{"formula": "Zr7Hf2", "sg": "P-62m", "case": "Ta-on-Zr substitution (Ta_Zr) (11-fold site), 1 in 21", "xc": "PBEsol", "density of states within about 0.4 eV of the Fermi level [states/eV per atom]": 1.172}
{"formula": "Y3Sc7", "sg": "C2/m", "case": "(010) surface, 7.0 Å film", "xc": "HISS", "remark": "doubtful: it includes the strain energy of another functional's geometry", "surface energy [J/m²]": 1.08}
{"formula": "Rh2WMg", "sg": "P4/mmm", "xc": "LDA", "elastic constant C13 [GPa]": 141.8, "elastic constant C33 [GPa]": 234.3, "elastic constant C44 [GPa]": 130.4, "Poisson's ratio (Hill average)": 0.268, "longitudinal speed of sound in a polycrystal [km/s]": 5.292, "transverse speed of sound in a polycrystal [km/s]": 2.979}
{"formula": "Nb6PtGa", "sg": "I4/mmm", "xc": "PBEsol", "formation energy [eV per atom]": -0.25}
{"formula": "TiWTa4C6", "sg": "P3m1", "xc": "r2SCAN+SOC", "density of states within about 0.4 eV of the Fermi level [states/eV per atom]": 0.301}
{"formula": "GaIn2N3", "sg": "Cc", "xc": "PBEsol0", "calculated widest gap near the Fermi level [eV]": 1.941, "calculated gap between filled and empty levels [eV]": 1.941}
{"formula": "Co5B2P", "sg": "Fmmm", "case": "Ru-on-Co substitution (Ru_Co) (4-fold site), 1 in 20", "xc": "HSE06", "remark": "doubtful: the cells may be in different spin or electronic states, so their differences needn't come from the stated change", "net spin moment of the cell [μB]": 22.91}
{"formula": "CuScY", "sg": "P31m", "case": "neutral vacancy on the Sc sublattice (V_Sc), 27-atom cell", "xc": "HSE06", "density of states within about 0.4 eV of the Fermi level [states/eV per atom]": 0.623}
{"formula": "BiAgSrBa", "sg": "F-43m", "case": "(110)-oriented surface, 5.7 Å film", "xc": "r2SCAN+SOC", "electron affinity [eV]": 2.55}
{"formula": "Zn8Ag3Sc", "sg": "P3m1", "xc": "r2SCAN", "volume [Å³ per atom]": 15.4}
{"formula": "AlSc2Y2N5", "sg": "C2/m", "xc": "WC", "remark": "doubtful: it includes the strain energy of another functional's geometry", "formation energy [eV per atom]": -1.95}
{"formula": "TiSi3TaC5", "sg": "P3m1", "case": "neutral vacancy on the C sublattice (V_C) (site 1 of 5), 40-atom cell", "xc": "PBEsol", "density of states within about 0.4 eV of the Fermi level [states/eV per atom]": 0.204}
{"formula": "Mo3V3Sb2", "sg": "R32", "xc": "PET-OMAD-S (machine-learned potential)", "volume [Å³ per atom]": 15.3}
{"formula": "AlZnCuNi", "sg": "P4mm", "case": "(110)-oriented surface, 8.2 Å film", "xc": "r2SCAN", "work function [eV]": 4.77}
{"formula": "IrAsTe", "sg": "P213", "xc": "HLE16", "onset of strong absorption (10 per μm) [eV]": 1.329, "reflectance at 589 nm [%]": 52.68, "refractive index at 589 nm": 5.178, "extinction coefficient at 589 nm": 2.366, "refractive index at 193 nm": 1.339, "extinction coefficient at 193 nm": 2.419}
{"formula": "Si3C4", "sg": "Imm2", "xc": "r2SCAN", "lattice constant a [Å]": 2.941, "lattice constant b [Å]": 3.003, "lattice constant c [Å]": 31.09}
{"formula": "Ga4Au2Sc3", "sg": "C2/m", "xc": "rev-vdW-DF2", "density of states within about 0.2 eV of the Fermi level [states/eV per atom]": 0.533}
{"formula": "Zr3Fe2Cu", "sg": "P4/mmm", "case": "(110) surface, 4.4 Å film", "xc": "PET-OMat-S (machine-learned potential)", "surface energy [J/m²]": 1.43}
{"formula": "CuLuAs2", "sg": "P4/nmm", "xc": "r2SCAN", "density of states within about 0.2 eV of the Fermi level [states/eV per atom]": 0.190}
{"formula": "Al5Ni4Ru", "sg": "P4/mmm", "case": "Pb-on-Al substitution (Pb_Al) (site 3 of 3), 1 in 20", "xc": "HSE12s", "density of states within about 0.4 eV of the Fermi level [states/eV per atom]": 0.283}
{"formula": "CrSr2N3", "sg": "P-1", "case": "(001)-oriented surface, 18.1 Å film", "xc": "r2SCAN+rVV10", "surface energy [J/m²]": 1.12}
{"formula": "TiW2SiC4", "sg": "P3m1", "case": "(11-20)-oriented surface, 6.4 Å film", "xc": "r2SCAN", "remark": "doubtful: the cells may differ in a second way, such as a distortion that only some of them made, so their differences needn't come from the stated change", "surface energy [J/m²]": 1.52}
{"formula": "Mo7Ag", "sg": "P4/mmm", "case": "neutral Mo vacancy (site 3 of 3), 32-atom cell", "xc": "r2SCAN", "mean outward shift of the defect site's first shell of neighbours [Å]": -0.001, "largest shift of a host atom [Å]": 0.056}
{"formula": "ScSrPO", "sg": "Pmc21", "case": "S-on-O substitution (S_O), 1 in 8", "xc": "DD-r2SCANH", "calculated widest gap near the Fermi level [eV]": 2.455, "calculated gap between filled and empty levels [eV]": 2.455}